Calculated properties

Al1 C1 Ti3 (Pm-3m) (r2SCAN structure) was studied in PBEsol + Boltzmann transport with a constant relaxation time (remark: the same calculation in r2SCAN missed its lab check on Hall coefficients for a constant mean free path; the lattice has imaginary phonons at 295 K in one or more functionals), where its ordinary weak-field Hall coefficient at 295 K (negative if electron-like) equals 1.88 ×10⁻¹⁰ m³/C.
Lu1 Zn3 (Pnma) (r2SCAN structure, axes b < a < c) was studied in HSE06 + Boltzmann transport with a constant relaxation time (remark: the same calculation in r2SCAN missed its lab check on Hall coefficients for a constant mean free path; a component's sign depends on the scattering that is assumed), where its ordinary weak-field Hall coefficient at 295 K (negative if electron-like) (field along a) equals 5.57 ×10⁻¹⁰ m³/C, its ordinary weak-field Hall coefficient at 295 K (negative if electron-like) (field along b) equals -1.32 ×10⁻¹⁰ m³/C, its ordinary weak-field Hall coefficient at 295 K (negative if electron-like) (field along c) equals 4.06 ×10⁻¹⁰ m³/C and its ordinary weak-field Hall coefficient at 295 K (negative if electron-like) (averaged over directions) equals 2.77 ×10⁻¹⁰ m³/C.
Within PBEsol + Boltzmann transport with a constant mean free path, Ga1 Hf1 Pt1 (P-62c) (r2SCAN structure) (remark: the same calculation in r2SCAN missed its lab check; a component's sign depends on the scattering that is assumed; so anisotropic that a polycrystal's value can lie far from the mean) is found to have an ordinary weak-field Hall coefficient at 295 K (negative if electron-like) (field along a) of -3.78 ×10⁻¹⁰ m³/C, an ordinary weak-field Hall coefficient at 295 K (negative if electron-like) (field along c) of -1.46 ×10⁻¹⁰ m³/C and an ordinary weak-field Hall coefficient at 295 K (negative if electron-like) (averaged over directions) of -3.00 ×10⁻¹⁰ m³/C.
Ir1 Ta1 (Pmma) (r2SCAN structure, axes b < c < a) was studied in HSE06 + Boltzmann transport with a constant mean free path (remark: the same calculation in r2SCAN missed its lab check; a component's sign depends on the scattering that is assumed), where its ordinary weak-field Hall coefficient at 295 K (negative if electron-like) (field along a) equals -0.330 ×10⁻¹⁰ m³/C, its ordinary weak-field Hall coefficient at 295 K (negative if electron-like) (field along b) equals 0.190 ×10⁻¹⁰ m³/C, its ordinary weak-field Hall coefficient at 295 K (negative if electron-like) (field along c) equals 0.744 ×10⁻¹⁰ m³/C and its ordinary weak-field Hall coefficient at 295 K (negative if electron-like) (averaged over directions) equals 0.202 ×10⁻¹⁰ m³/C.